Within r2SCAN+rVV10, Br$_3$Cl$_3$LiNa$_5$ (space group P1) is found to have a mixing enthalpy with respect to P$\bar{4}$m2 Li$_2$ClBr and P$\bar{4}$m2 Na$_2$ClBr of 2.756 meV atom⁻¹.